Crystal, Space group, Case, Method, Remark, Result
MoWS4, -, "sheet, +3% biaxial strain in its plane", DFT (PBEsol), -, nearest-neighbor distance averaged over all atoms 2.413 Å; out-of-plane distance between the outermost atoms 3.063 Å; shortest S nearest-neighbour distance 2.410 Å; longest S–X distance (X = first-shell neighbor) 2.423 Å
BaCaTi₂O₆, "Fm3̄m, #225", constrained to the BaSrTi₂O₆ lattice, DFT-LDA, -, nearest-neighbor distance averaged over all atoms 2.116 Å; ⟨d⟩ from the Ca site to its 12 NNs 2.764 Å
CuAu-type copper indium selenide, -, "+3% [001] uniaxial strain, lateral dimensions fixed", DFT (PBE), -, nearest-neighbor distance averaged over all atoms 2.525 Å; shortest Cu nearest-neighbour distance 2.473 Å; longest Cu–X distance (X = first-shell neighbor) 2.473 Å
ordered PtGe₀.₅Si₀.₅, "Pmn2₁, #31", "biaxially strained by +1% in the (010) plane, cell otherwise fixed", DFT (PBE), -, nearest-neighbor distance averaged over all atoms 2.486 Å; shortest Ge nearest-neighbour distance 2.526 Å; longest Ge–X distance (X = first-shell neighbor) 3.021 Å
tungsten(IV) telluride, -, "freestanding sheet, in-plane strain: -1.5%, biaxial", DFT (PBEsol), -, nearest-neighbor distance averaged over all atoms 2.719 Å; out-of-plane distance between the outermost atoms 4.194 Å; shortest W nearest-neighbour distance 2.689 Å; longest W–X distance (X = first-shell neighbor) 2.787 Å
CuSn₃O₄, "P4mm, #99", "biaxially strained by +3% in the (001) plane, cell otherwise fixed", r2SCAN+rVV10, -, nearest-neighbor distance averaged over all atoms 2.150 Å; shortest Cu nearest-neighbour distance 1.980 Å; longest Cu–X distance (X = first-shell neighbor) 1.980 Å
Ge₉C, "Cm, #8", "biaxially strained by +3% in the (010) plane, cell otherwise fixed", DFT (PBEsol), -, nearest-neighbor distance averaged over all atoms 2.318 Å; shortest C nearest-neighbour distance 2.050 Å; longest C–X distance (X = first-shell neighbor) 2.222 Å
Ni₂ZnO₄, "I4₁/a, #88", constrained to the Cu₂ZnO₄ lattice, DFT (PBEsol), -, nearest-neighbor distance averaged over all atoms 1.921 Å; ⟨d⟩ from the Ni site to its 4 NNs 1.909 Å
ScGe₂SbTe₅, "P3m1, #156", sheared by +3% between the [11̄00] and [0001] axes, rVV10, -, nearest-neighbor distance averaged over all atoms 2.942 Å; shortest Sb nearest-neighbour distance 2.991 Å; longest Sb–X distance (X = first-shell neighbor) 3.377 Å
PtNi₃Si₄, "Pm, #6", sheared by +2.25% between the [100] and [010] axes, DFT (PBE), -, nearest-neighbor distance averaged over all atoms 2.320 Å; shortest Ni nearest-neighbour distance 2.263 Å; longest Ni–X distance (X = first-shell neighbor) 2.804 Å
Ga₃B₃N₅As, "P3m1, #156", "biaxially strained by +1.5% in the (0001) plane, cell otherwise fixed", r2SCAN+rVV10, -, nearest-neighbor distance averaged over all atoms 1.724 Å; shortest N nearest-neighbour distance 1.505 Å; longest N–X distance (X = first-shell neighbor) 1.732 Å
sodium metaantimonate, "Pm3̄m, #221", -, DFT-LDA, doubtful, nearest-neighbor distance averaged over all atoms 2.102 Å
Cs2AuO4, I4/mmm, on the lattice of Cs2AuF4, DFT (PBEsol), -, nearest-neighbor distance averaged over all atoms 2.340 Å; d_avg (O site to first-shell neighbours) 2.188 Å
BiSb₃Te₆, -, "freestanding sheet, in-plane strain: +1%, biaxial", DFT (PBE), -, nearest-neighbor distance averaged over all atoms 3.046 Å; out-of-plane distance between the outermost atoms 7.394 Å; shortest Bi nearest-neighbour distance 3.097 Å; longest Bi–X distance (X = first-shell neighbor) 3.244 Å
YPd₂Si₂, "I4/mmm, #139", constrained to the YNi₂Si₂ lattice, DFT (PBEsol), -, nearest-neighbor distance averaged over all atoms 2.402 Å; ⟨d⟩ from the Pd site to its 4 NNs 2.340 Å
Ag₂Cu₃Al₅, "C2/m, #12", sheared by +4.5% between the [001] and [010] axes, DFT (PBEsol), -, nearest-neighbor distance averaged over all atoms 2.470 Å; shortest Ag nearest-neighbour distance 2.630 Å; longest Ag–X distance (X = first-shell neighbor) 2.779 Å
indium monoantimonide, "F4̄3m, #216", constrained to the GaSb lattice, DFT (PBEsol), -, nearest-neighbor distance averaged over all atoms 2.647 Å; ⟨d⟩ from the In site to its 4 NNs 2.647 Å
Ge2SeTe, -, "sheet, +0.5% biaxial strain in its plane", r2SCAN+rVV10, -, nearest-neighbor distance averaged over all atoms 2.613 Å; out-of-plane distance between the outermost atoms 8.750 Å; shortest Te nearest-neighbour distance 2.758 Å; longest Te–X distance (X = first-shell neighbor) 3.487 Å
Mo₂V₂S₅Se₃, "P3m1, #156", "+1.6% [11̄00] uniaxial strain, lateral dimensions fixed", PBE+D3(BJ), -, nearest-neighbor distance averaged over all atoms 2.405 Å; shortest Mo nearest-neighbour distance 2.400 Å; longest Mo–X distance (X = first-shell neighbor) 2.534 Å
ordered Sn₀.₅Ge₀.₅Se, "Pmn2₁, #31", "biaxially strained by +1.6% in the (010) plane, cell otherwise fixed", rev-vdW-DF2, -, nearest-neighbor distance averaged over all atoms 2.685 Å; shortest Ge nearest-neighbour distance 2.583 Å; longest Ge–X distance (X = first-shell neighbor) 2.655 Å
Eu₂SrPBi, "P4/mmm, #123", constrained to the Ba₂SrPBi lattice, DFT (PBE), -, nearest-neighbor distance averaged over all atoms 3.202 Å; ⟨d⟩ from the Eu site to its 6 NNs 3.547 Å
Ga₃Al₃P₅As, "P3m1, #156", constrained to the In₃Al₃P₅As lattice, DFT (PBEsol), -, nearest-neighbor distance averaged over all atoms 2.464 Å; ⟨d⟩ from the Ga site to its 4 NNs 2.472 Å
ordered Al₀.₅Ga₀.₅As, "P4̄m2, #115", constrained to the AlGaP₂ lattice, DFT (PBE), -, nearest-neighbor distance averaged over all atoms 2.382 Å; ⟨d⟩ from the As site to its 4 NNs 2.384 Å
HfSnSe₂Te₂, -, "freestanding sheet, in-plane strain: +4.8%, biaxial", DFT (PBE), -, nearest-neighbor distance averaged over all atoms 2.806 Å; out-of-plane distance between the outermost atoms 3.568 Å; shortest Te nearest-neighbour distance 2.933 Å; longest Te–X distance (X = first-shell neighbor) 3.074 Å